Computed values

the gas-phase dissociative ionization e⁻ + ZnF → Zn⁺ + F + 2 e⁻ / CCSD(T)//ωB97X-D3(BJ) (remark: not checked against measurements) / thermochemical onset at 0 K: 12.33 eV
step in which adsorbed W(CH$_{3}$)$_{2}$ and adsorbed H react to give adsorbed W(CH$_{3}$) and adsorbed CH$_{4}$ on W(110) / RPBE//rev-vdW-DF2 (remark: this method puts whole depositions too far uphill) / Δ$_{r}$E for separately adsorbed species: 0.55 eV
O vacancy–N complex near the amorphous Al$_{2}$O$_{3}$/bixbyite In$_{2}$O$_{3}$(001) interface, 0.0 Å into the bixbyite In2O3 from interface 1 / HSE06 (remark: one site in one model; this method missed its lab check) / isotropic O-17 hyperfine coupling constant of the atom with the largest spin density, charge state +3: -39.7 MHz
hydroxylated ZrO$_{2}$($\bar{1}$11) in the monoclinic phase, with 4.5 bridging OH/nm², bis(ethylcyclopentadienyl)ruthenium adsorbed on a full inhibitor layer of butanethiol (bound by BuSH + OH* → C4H9S* + H2O; 3.0 per nm²), less one molecule per cell,, 1.33 nm² cell / transition-state theory on r²SCAN+rVV10 (remark: not checked against measurements; with estimated vibrations) / Arrhenius activation energy for molecular desorption (250 °C): 0.95 eV / log10 of the pre-exponential factor for molecular desorption in s⁻¹ at 250 °C: 18.2 / base-10 logarithm of the rate constant for desorption of the intact molecule in s⁻¹ at 150 °C: 6.8 / base-10 logarithm of the rate constant for desorption of the intact molecule in s⁻¹ at 250 °C: 9.0 / base-10 logarithm of the rate constant for desorption of the intact molecule in s⁻¹ at 350 °C: 10.5
hydroxylated bixbyite In$_{2}$O$_{3}$(111) with 3.4×10¹⁴ cm⁻² bridging OH groups, reaction O-H* + HfCl4 → O-HfCl3* + HCl (first ligand exchange), 1.78 nm² cell / RPBE//r²SCAN+rVV10 (remark: not checked against measurements) / adsorption energy of the reactant before it reacts (negative values mean binding): -0.54 eV / energy change from the separated reactants to the separated products, at the energetically preferred site found: -0.22 eV
tantalum monoboride (Cmcm) / LAK (remark: not checked against measurements) / product of bulk resistivity and electron mean free path for current along a, with constant mean free path: 19.4 ×10⁻¹⁶ Ω m² / resistivity–mean free path product for transport along b, constant-λ approximation: 13.2 ×10⁻¹⁶ Ω m² / ρλ along the c axis at constant λ: 13.1 ×10⁻¹⁶ Ω m² / ρλ averaged over directions at constant λ: 14.7 ×10⁻¹⁶ Ω m²
Chevrel-phase NaMo$_{6}$Se$_{8}$, r2SCAN structure / PBEsol / product of bulk resistivity and electron mean free path for current along a, with constant mean free path: 38.8 ×10⁻¹⁶ Ω m² / ρλ along the c axis at constant λ: 68.7 ×10⁻¹⁶ Ω m² / ratio λ/⟨σ⟩ of mean free path to direction-averaged conductivity (constant λ): 45.4 ×10⁻¹⁶ Ω m²
2H-tungsten(IV) selenide, point defect H$_{i}$, 2H polytype, at the measured lattice, charge +1, atom: W with 1 H at 1.91 Å and 6 Se at 2.52 to 2.55 Å, 1.9 Å from the defect / PBEsol ΔSCF on r²SCAN geometries (remark: such values missed their lab check, which had only other elements) / E$_{B}$(W 4f) − E$_{B}$(W 4f, perfect crystal): 0.67 eV
cyclo[CH(SiCl$_{3}$)CHCHCHCH](a) → Cp(a) + SiCl$_{3}$(a) step on a CoSi(100) slab with mixed Co–Si termination / r²SCAN+rVV10//rev-vdW-DF2 (remark: the same calculation in rev-vdW-DF2 missed its lab check; the slab's lower magnetic state isn't used) / activation energy (E$_{a}$) relative to the adsorbed reactant state: 1.40 eV / transition-state energy referenced to the vapour-phase reactant: -0.37 eV
the gas-phase silylation SiHCl3 + Si2Cl6 → SiHCl2SiCl3 + SiCl4 / PBE0-D3(BJ)//ωB97X-D3(BJ) (remark: not checked against measurements) / ΔH‡(298 K) relative to separated reactants on the singlet surface: 275.0 kJ mol⁻¹
a-InGaZnO$_{4}$ at a low density of 4.75 g/cm³, O atom (neighbours Ga at 1.84 Å (which has 4 O), Ga at 1.90 Å (4 O), In at 2.11 Å (4 O); 2.3 Å from the defect) at an O vacancy (charge +2; the missing O was bonded to 1 In and 2 Ga; nearest metals In at 2.5 Å, Ga at 2.6 Å, Ga at 2.8 Å, Zn at 3.3 Å and Zn at 3.3 Å), 1 eV broadening, energy scale calibrated to ZnO's measured peak / LAK with a full core hole on r²SCAN geometries (remark: not checked against measurements; a learned potential made the glass) / O K-edge absorption cross section at the 1st of 3 peaks: 0.72 Mb / oxygen K-edge photoabsorption cross section at peak 2 of 3: 1.11 Mb / photoabsorption cross-section σ at the 3rd of 3 O K-edge peaks: 0.80 Mb
amorphous SiOCN containing 11 atomic percent hydrogen (modeled as Si$_{40}$O$_{40}$N$_{18}$C$_{10}$H$_{14}$), one Ar atom, at one cell's bottleneck, in a ring of 11 Si, 2 C, 2 N and 7 O atoms, centred 2.28 Å from the nearest atom of the undisturbed glass, closest contact Ar to H 2.42 Å / rev-vdW-DF2 on r²SCAN+rVV10 geometries (remark: not checked against measurements; the glass is a bond-switching model) / E$_{a}$ for permeation (highest transition state on the easiest route through the glass vs. the free gas): 0.43 eV / percolation barrier for diffusion through the glass, measured from the deepest site: 0.67 eV